{"compound": "monoclinic HfO₂", "system": "Nb incorporated on the Hf sublattice (NbHf), charge 0, spin 1/2, about C1 symmetry, nucleus: O with 1 Nb at 2.04 Å and 2 Hf at 2.04 to 2.14 Å, 2.04 Å from the atom with the most spin", "method": "PBEsol on HSE06 geometries", "¹⁷O isotropic hyperfine coupling constant [MHz]": 3.52, "uniaxial hyperfine constant b of the oxygen-17 nucleus (A∥ = a + 2b) [MHz]": -3.65, "oxygen-17 quadrupole coupling constant (QCC) [MHz]": -1.27, "spin density integrated over the atom's Voronoi cell [electrons]": 0.035}
{"compound": "m-ZrO₂", "system": "Ta-N pair (TaZr–NO), charge -1, spin 1/2, on the O site with 4 Zr at a mean 2.21 Å, about C1 symmetry, nucleus: O with 1 Ta at 2.13 Å and 3 Zr at 2.19 to 2.28 Å, 2.13 Å from the atom with the most spin", "method": "PBEsol on HSE06 geometries", "¹⁷O isotropic hyperfine coupling constant [MHz]": 2.10, "uniaxial hyperfine constant b of the oxygen-17 nucleus (A∥ = a + 2b) [MHz]": -3.92, "oxygen-17 quadrupole coupling constant (QCC) [MHz]": -0.95, "spin density integrated over the atom's Voronoi cell [electrons]": 0.047}
{"compound": "Hf1 O4 Zr1", "space_group": "Pc", "system": "Y-Al pair (YZr–AlHf), polar orthorhombic phase, Hf and Zr in alternate (001) planes, charge -1, spin 1/2, about C1 symmetry, nucleus: O with 2 Hf at 2.02 to 2.22 Å and 1 Zr at 2.18 Å, 2.59 Å from the atom with the most spin", "method": "PBEsol on HSE06 geometries", "remark": "this charge is never the stable one", "¹⁷O isotropic hyperfine coupling constant [MHz]": -10.6, "uniaxial hyperfine constant b of the oxygen-17 nucleus (A∥ = a + 2b) [MHz]": -17.8, "oxygen-17 quadrupole coupling constant (QCC) [MHz]": 1.64, "spin density integrated over the atom's Voronoi cell [electrons]": 0.113}
{"compound": "α-Al2O3", "space_group": "R-3c", "system": "C on Al's site next to Mg on Al's site, charge +2, spin 1, about C1 symmetry, nucleus: O with 4 Al at 1.86 to 2.03 Å, 2.5 Å from the atom with the most spin", "method": "hybrid DFT (HSE06)", "¹⁷O isotropic hyperfine coupling constant [MHz]": -8.31, "uniaxial hyperfine constant b of the oxygen-17 nucleus (A∥ = a + 2b) [MHz]": -9.15, "spin density integrated over the atom's Voronoi cell [electrons]": 0.102, "PAW-sphere s spin population of the atom [electrons]": 0.003, "l = 1 component of the spin population in the atom's PAW sphere [electrons]": 0.091}